Task: estimate the GGA-PBEsol result for CoRhSnTi (space group F-43m) (remark: not the ground state; without LO-TO splitting).
Answer: highest-frequency Γ mode without LO–TO splitting 210 cm⁻¹

Q: What does PET-MAD-S 1.6 (machine-learned potential) give for N<sub>4</sub>NbZr<sub>4</sub> (space group I4/m) (remark: without LO-TO splitting)?
A: The highest-frequency Γ mode without LO–TO splitting is 536 cm⁻¹.

Q: What does rigid-ion Morse (force field) give for Sr2CaO3 (space group P-3m1) (remark: without LO-TO splitting)?
A: The highest-frequency Γ mode without LO–TO splitting is 506 cm⁻¹.

Task: estimate the GGA-PBEsol result for AsFrK<sub>2</sub> (space group Fm-3m) (remark: without LO-TO splitting).
Answer: highest-frequency Γ mode without LO–TO splitting 115 cm⁻¹

Q: What does PET-OMAD-S (machine-learned potential) give for Mg<sub>2</sub>PRu<sub>2</sub> (space group P4/mbm) (remark: without LO-TO splitting)?
A: The highest-frequency Γ mode without LO–TO splitting is 448 cm⁻¹.

Task: estimate the GGA-PBEsol result for Ca<sub>3</sub>CuPd (space group P2<sub>1</sub>/m) (remark: without LO-TO splitting).
Answer: highest-frequency Γ mode without LO–TO splitting 226 cm⁻¹

Task: estimate the SevenNet-0 (machine-learned potential) result for C<sub>2</sub>InNb<sub>4</sub>P (space group P-6m2) (remark: without LO-TO splitting).
Answer: highest-frequency Γ mode without LO–TO splitting 555 cm⁻¹

Q: What does SevenNet-l3i5 (machine-learned potential) give for AlPt<sub>5</sub> (space group C2/m) (remark: without LO-TO splitting)?
A: The highest-frequency Γ mode without LO–TO splitting is 306 cm⁻¹.

Task: estimate the MACE-MPA-0 (machine-learned potential) result for Sc2Ni2Si (space group C2/c) (remark: without LO-TO splitting).
Answer: highest-frequency Γ mode without LO–TO splitting 328 cm⁻¹

Task: estimate the GGA-PBEsol result for Ca3AgIn2 (space group P4/mmm) (remark: without LO-TO splitting).
Answer: highest-frequency Γ mode without LO–TO splitting 188 cm⁻¹

Task: estimate the MACE-MPA-0 (machine-learned potential) result for Au<sub>3</sub>Ga<sub>2</sub>Y (space group C2/m) (remark: without LO-TO splitting).
Answer: highest-frequency Γ mode without LO–TO splitting 175 cm⁻¹

Q: What does PET-MAD-S 1.6 (machine-learned potential) give for AlNaSe<sub>2</sub> (space group C2/m) (remark: without LO-TO splitting)?
A: The highest-frequency Γ mode without LO–TO splitting is 443 cm⁻¹.

Task: estimate the MACE-MPA-0 (machine-learned potential) result for NiTi<sub>2</sub>W (space group P4/mmm) (remark: without LO-TO splitting).
Answer: highest-frequency Γ mode without LO–TO splitting 275 cm⁻¹

Task: estimate the PET-OMAD-S (machine-learned potential) result for ScPd5Zn4 (space group P4/mmm) (remark: without LO-TO splitting).
Answer: highest-frequency Γ mode without LO–TO splitting 257 cm⁻¹

Q: What does PET-MAD-S 1.6 (machine-learned potential) give for Hf2ZnSi (space group P21/m) (remark: without LO-TO splitting)?
A: The highest-frequency Γ mode without LO–TO splitting is 369 cm⁻¹.

Task: estimate the GGA-PBEsol result for AgInLaMg (space group F-43m) (remark: without LO-TO splitting).
Answer: highest-frequency Γ mode without LO–TO splitting 178 cm⁻¹